First-principles data

compound & symmetry & case & theory & remark & result \\
\hline
Ga2SSeTe & Cm & (010) surface, 7.8 Å film & DFT-LDA & doubtful: it includes the strain energy of another functional's geometry & E_surf 0.5 J m⁻² \\
Ni5GaAs & P4/mmm & Co substituting for As, 1 in 4 & PET-OMat-S (machine-learned potential) & - & substitutional energy 2.6 eV \\
CaCuZnAl & R3m & - & BLYP & - & electronic density of states near the Fermi level (within about 0.2 eV) 0.435 states/eV per atom; average Fermi velocity 6.530 10⁵ m/s \\
ScCu8Sn3 & #156 & neutral vacant Cu site (Va_Cu) (site 3 of 4), 36-atom cell & r2SCAN+SOC & - & electronic density of states near the Fermi level (within about 0.4 eV) 0.355 states/eV per atom \\
ZrNb2VN4 & #44 & (100) slab, 4.5 Å film & r²SCAN & - & work function 3.8 eV \\
Ca4Ti4O11 & Pm & neutral Li interstitial, 38-atom cell, from the pure elements & r²SCAN & doubtful: it includes the strain energy of another functional's geometry & formation energy 1.1 eV \\
Au5Cu & #123 & (110) slab, 4.0 Å film & r2SCAN+SOC & - & work function 5.3 eV \\
Ba2CuZn3Sn4 & P-4m2 & neutral Zn vacancy (5-fold site), 30-atom cell & r²SCAN & doubtful & electronic density of states near the Fermi level (within about 0.4 eV) 0.352 states/eV per atom \\
Y2Pt2In3 & C2/m & (001) surface, 20.3 Å film & r2SCAN+SOC & - & work function 4.1 eV \\
FeCoP4 & P2/m & - & GGA-PBEsol & - & electronic density of states near the Fermi level (within about 0.4 eV) 0.355 states/eV per atom; electron spin polarization in an energy window around EF 8.89 %; largest local spin magnetic moment μ_spin 0.134 μ_B \\
SrCaGe & #189 & (10-10) slab, 13.9 Å film & r2SCAN+D3(BJ) & - & E_surf 0.8 J m⁻² \\
β-MgMoO4 & C2/m & Cd substituting for Mo (site 1 of 2), 1 in 4 & r²SCAN & doubtful: it includes the strain energy of another functional's geometry & substitutional energy 11.7 eV \\
GeSi5 & Pmn21 & - & HSE & - & atomic volume 21 Å³/atom \\
RuCo2 & #71 & - & HSE & - & theoretical band gap 0.0 eV \\
SrRh6Ge3Si & #187 & neutral vacant Rh site (Va_Rh) (5-fold site), 33-atom cell, from the pure elements & GGA-PBEsol & - & formation energy 2.1 eV \\
Co7Ni2 & #162 & neutral Ni on the Co site (Ni_Co) (next to 6 Co and 6 Ni), 27-atom cell, Ni-rich & PET-OMat-S (machine-learned potential) & - & formation energy 0.0 eV \\
Ag2FeSiS4 & Pc & neutral S vacancy (site 3 of 4), 32-atom cell & PBEsol+DMFT & - & max. long-lived d moment (PM state) 3.340 μ_B; max. d-shell μ_inst 3.414 μ_B \\
BaLaZrTiN5 & #139 & - & r²SCAN & - & mass per unit volume 5.863 g/cc; average nearest-neighbor distance ⟨dNN⟩ 2.168 Å; lattice parameter along the a axis 5.758 Å; c lattice constant 16.58 Å; Ti–neighbour distance averaged over the 5 closest atoms 2.011 Å; Zr–neighbour distance averaged over the 5 closest atoms 2.141 Å \\
YbMgGe & #62 & neutral H interstitial (H_i), 24-atom cell & r²SCAN & doubtful & electronic density of states near the Fermi level (within about 0.4 eV) 4.858 states/eV per atom \\
TaW3Mo4 & #47 & vanadium replacing W (site 2 of 2), 1 in 12 & vdW-DF3-opt1 & - & electronic density of states near the Fermi level (within about 0.4 eV) 0.489 states/eV per atom \\
Mg3Pd12Ga & P4/mmm & - & v2-sregTM & - & electronic density of states near the Fermi level (within about 0.4 eV) 0.826 states/eV per atom \\
Ti2In2P & #166 & - & r²SCAN & - & mass per unit volume 5.894 g/cc; average nearest-neighbor distance ⟨dNN⟩ 2.572 Å; P–neighbour distance averaged over the 6 closest atoms 2.388 Å \\
Ti4PdS8 & C2/m & Br substituting for S (site 1 of 3), 1 in 16 & PET-OMat-S (machine-learned potential) & - & substitutional energy 0.0 eV \\
MgMnHfSe4 & #74 & neutral vacant Hf site (Va_Hf), 28-atom cell & GGA-PBEsol & - & electronic density of states near the Fermi level (within about 0.4 eV) 0.396 states/eV per atom; net spin magnetic moment per cell 0.015 μ_B; largest local spin magnetic moment μ_spin 3.625 μ_B \\